Calculated properties

HSE03 run on tetragonal Pb2TeS [P4/mmm, tetragonal], (110)-oriented surface, 6.3 Å film finished: electron affinity (EA) = 3.37 eV
HSE06@PBE run on Si, (111)-oriented surface, 6.3 Å film, hydrogen-capped finished: electron affinity (EA) = 3.20 eV
PBE run on rhombohedral BiCsF6 [R-3, rhombohedral], (11-20)-oriented surface, 8.2 Å film finished: electron affinity (EA) = 6.57 eV
PBE+D3(BJ) run on trigonal MoSSe [P-3m1, trigonal], nanosheet, 1 layer (remark: doubtful) finished: electron affinity (EA) = 3.56 eV
PBE+D3(BJ) run on monoclinic GaAlIn2Se2Te2 [Pm, monoclinic], nanosheet, 2 layers (remark: doubtful) finished: electron affinity (EA) = 4.84 eV
PBE run on Al5P3As2 [R3m], (11-20) surface, 3.9 Å film finished: electron affinity (EA) = 3.92 eV
PBEsol run on rhombohedral Al2CTe [R3m, rhombohedral], (11-20)-oriented surface, 9.1 Å film finished: electron affinity (EA) = 4.03 eV
TPSS run on ScN, thin (001)-oriented layer, about 9 Å thick finished: electron affinity (EA) = 3.34 eV